Computed values

crystal, system, theory, remark, result
a 5-layer stack of WS2 in AbA BcB CbC BcB CbC stacking, "sites lettered from the bottom, anions in capitals", r2SCAN+rVV10, not checked against measurements, change in average atomic-site electrostatic potential from layer 1 to layer 2 (numbered from the bottom up) -47.1 mV; number of electrons transferred per unit area from layer 1 to layer 2 above it 1.66 ×10¹² cm⁻²; change in average atomic-site electrostatic potential from layer 2 to layer 3 (numbered from the bottom up) -0.3 mV; number of electrons transferred per unit area from layer 2 to layer 3 above it -0.02 ×10¹² cm⁻²; change in average atomic-site electrostatic potential from layer 3 to layer 4 (numbered from the bottom up) -0.3 mV; number of electrons transferred per unit area from layer 3 to layer 4 above it 0.00 ×10¹² cm⁻²
3-layer MoS2 with AbA CaC AcA stacking, "stacking notation starts at the bottom, capitals mark anions", HSE06 on r2SCAN+rVV10 geometries, not checked against measurements, change in average atomic-site electrostatic potential from layer 1 to layer 2 (numbered from the bottom up) 55.9 mV; change in average atomic-site electrostatic potential from layer 2 to layer 3 (numbered from the bottom up) -6.4 mV
5-layer stack of BN in Ab Bc Ab Ba Cb stacking, "stacking notation starts at the bottom, capitals mark anions", rev-vdW-DF2 with spin-orbit coupling, not checked against measurements, change in average atomic-site electrostatic potential from layer 1 to layer 2 (numbered from the bottom up) 157.0 mV; change in average atomic-site electrostatic potential from layer 2 to layer 3 (numbered from the bottom up) -130.9 mV; change in average atomic-site electrostatic potential from layer 3 to layer 4 (numbered from the bottom up) -8.2 mV; change in average atomic-site electrostatic potential from layer 4 to layer 5 (numbered from the bottom up) -161.0 mV
5-layer stack of WSe2 in AbA CaC AbA BaB AbA stacking, "stacking notation starts at the bottom, capitals mark anions", optB86b-vdW, not checked against measurements, change in average atomic-site electrostatic potential from layer 1 to layer 2 (numbered from the bottom up) 57.1 mV; change in average atomic-site electrostatic potential from layer 2 to layer 3 (numbered from the bottom up) -48.6 mV; change in average atomic-site electrostatic potential from layer 3 to layer 4 (numbered from the bottom up) -1.1 mV; change in average atomic-site electrostatic potential from layer 4 to layer 5 (numbered from the bottom up) -8.8 mV